DFT results

Compound & Space group & System & observed & Method & Remark & Result \\
\hline
tetragonal ordered Na0.5Li0.5GaS2 & I-4, No. 82 & - & - & r²SCAN+D3(BJ) & doubtful: it includes the strain energy of another functional's geometry & formation enthalpy -1.21 eV/atom \\
RbLi2As & Fm-3m & - & - & PET-MAD-S 1.6 (machine-learned potential) & without LO-TO splitting & top zone-centre optical mode 233 cm⁻¹ \\
NiAs-type MgSe & P63/mmc & - & MgSe (zinc blende, F-43m): band gap 4.05 eV (300 K) & HSE06 & - & calculated Eg 3.36 eV \\
Y2Au2SO3 & Pm & - & - & PBEsol & - & crystallographic density Dx 7.749 g/cm^3; average distance from each atom to its closest neighbor 2.115 Å; lattice parameter a 6.243 Å; unit-cell edge length b 3.706 Å; cell length c 6.675 Å; β angle of the conventional unit cell 115.3 degrees \\
orthorhombic MgLa2 & Cmcm, No. 63 & biaxially strained by +1% in the (001) plane, cell otherwise fixed & - & PBEsol & - & DOS near EF (about ±0.2 eV) 1.145 states/eV per atom; elastic strain energy 1.485 meV per atom; average in-plane stress (σxx + σyy)/2 (tensile > 0) 0.695 GPa \\
AlN & P42/mnm & -1% biaxial strain in the (110) plane & - & r2SCAN & - & perpendicular strain ε⊥ along the (110) normal 0.584 % \\
rhombohedral ordered Sc0.2In0.6Al0.2N & R3m, No. 160 & +2% uniaxial strain parallel to [1-100] & - & DD-RSH-CAM & - & calculated Eg 1.57 eV \\
Ba2AgSi & R3m & - & - & r2SCAN & - & formation enthalpy -0.36 eV/atom \\
cubic CuAl & Pm-3m, No. 221 & biaxial ε∥ = +1.6%, (001) plane & - & HSE06 & without LO-TO splitting & top zone-centre optical mode 242 cm⁻¹ \\
trigonal ordered Ga0.5Al0.5As0.5Sb0.5 & P3m1, No. 156 & external pressure of 2 GPa & - & r2SCAN & - & dilatation ΔV/V -2.922 % \\
monoclinic Zr2N2Se & C2/m, No. 12 & - & - & GW (G0W0@r²SCAN) & - & calculated Eg 0.96 eV \\
monoclinic GaAl3N3As & Cm, No. 8 & external pressure of 2 GPa & - & r2SCAN & - & lowest zone-centre optic mode frequency (negative when imaginary) 111.3 cm⁻¹ \\